Computed values

Formula	Case	Functional	Remark	C_Q (e²qQ/h) of ⁷¹Ga [MHz]
a-InGaZnO4 (low density, 5.53 g/cc)	Ga atom (bonded to 4 O; 3.50 Å from the defect) at an O vacancy holding two H (charge 0; as two H on metals; the missing O was bonded to 1 In and 2 Ga; nearest metals Ga at 1.6 Å, In at 2.2 Å, Ga at 2.5 Å, Zn at 2.9 Å and Ga at 3.6 Å)	HSE06 on r²SCAN geometries	such values missed their lab check; a learned potential made the glass	12.8